DFT results

Calculations on SrTi<sub>11</sub>O<sub>20</sub> in P-1 with r²SCAN+U yield an electron density of states mass of 7.2 m_e, an effective density of conduction states at 300 K of 4.8e+20 per cm³, a distance to the next conduction band of its spin of 0.01 eV, a hole density of states mass of 12 m_e, an effective density of valence states at 300 K of 9.9e+20 per cm³ and a distance to the next valence band of its spin of 0.08 eV.
Calculations on Ti2Ni2Sb in P4/mbm with r2SCAN yield a field gradient Vzz (Ti) of -4.42 ×10²¹ V/m², a field gradient's asymmetry (Ti) of 0.81, a quadrupole coupling size (Ti) of 26.4 MHz, a highest NQR line (Ti) of 5.26 MHz, a field gradient Vzz (Ni) of 2.68 ×10²¹ V/m² and a field gradient's asymmetry (Ni) of 0.61.
Calculations on ScRhSi3 in Cmmm with r2SCAN yield an electrons per atom (filled shells, Sc 3d) of 1.8, a band centre from the Fermi level (filled shells, Sc 3d) of -2.00 eV, an electrons per atom (filled shells, Rh 4d) of 8.5, a band centre from the Fermi level (filled shells, Rh 4d) of -3.70 eV, an electrons per atom (filled shells, Si 3p) of 2.8 and a band centre from the Fermi level (filled shells, Si 3p) of -3.89 eV.
With r²SCAN+SOC, we obtain for CsLaPo<sub>2</sub> in R-3m a valence spin splitting of 0.00 meV, a valence spin splitting coefficient α of 0.00 eV Å, a conduction spin splitting of 0.00 meV and a conduction spin splitting coefficient α of 0.00 eV Å.
With r2SCAN, we obtain for CsLuTe<sub>3</sub>O<sub>8</sub> in R-3 an energy above hull of 0.0 meV/atom, a cohesive energy of 4.46 eV/atom, a density of 6.09 g/cm³ and a formation energy with spin-orbit coupling of -1.791 eV/atom.
Calculations on Y<sub>2</sub>In<sub>3</sub>Si<sub>2</sub> in C2/m with r2SCAN yield an elastic constant (C46) of -0.9 GPa.
With r²SCAN+U, we obtain for Ba<sub>4</sub>La<sub>2</sub>Cu<sub>6</sub>O<sub>13</sub> in Fmmm a formation energy of -2.11 eV per atom.
With r²SCAN+rVV10, we obtain for Ag5Os2Cl12 in P-1 a resistivity times mean free path along worst axis of 299 ×10⁻¹⁶ Ω m².